According to hybrid DFT (HSE06), HfSZr (P3m1, no. 156) has a theoretical electronic band gap of 0.0 eV.

According to r²SCAN+rVV10, Er3Li4PrTe8 (R-3m, no. 166) (remark: 4f levels left out) has a theoretical electronic band gap of 1.2 eV.